Calculated properties

compound	system	method	remark	result
clean cobalt (0001) surface	reaction [C6H5N]H* + Ru(EtCp)2 → [C6H5N]Ru(EtCp)* + EtCpH (Ru(EtCp)2 = bis(ethylcyclopentadienyl)ruthenium) at a full inhibitor layer of aniline (bound by aniline → C6H6N* + ½ H2; 2.0 per nm²), less one molecule per cell,, 1.47 nm² cell	optB88-vdW//r²SCAN+rVV10	not checked against measurements	ΔE$_{TS}$ (vs. separated reactants) 1.09 eV; E$_{TS}$ − E$_{IS}$, with the adsorbed state as initial state (IS) 2.28 eV; ΔE$_r$ for forming the adsorbed products from the non-interacting reactants 0.53 eV; energy of the separated products relative to the separated reactants -0.55 eV
methylated a-SiO$_2$ (SiOCH model) with 2.8 Si-CH$_3$ and 1.4 OH per nm²	Co(CO)3(NO) adsorbed, 1.45 nm² cell	rev-vdW-DF2//r²SCAN+rVV10	not checked against measurements; one patch of a glass that a learned potential made; the slab may have a lower form	non-dissociative adsorption energy (negative if bound) -0.41 eV